Computed values

## hydroxylated m-ZrO₂(1̄11) at a bridging OH coverage of 4.5 nm⁻², O atom (bonded to C, and to Zr of the surface) of intact adsorbed Mo(CO)6, adsorption density 0.75 nm⁻²
r2SCAN+rVV10 results
bond length O-C: 1.15 Å
bond length O-Zr (to the surface): 2.61 Å
height above the adsorbate-free surface's top heavy atom: 0.9 Å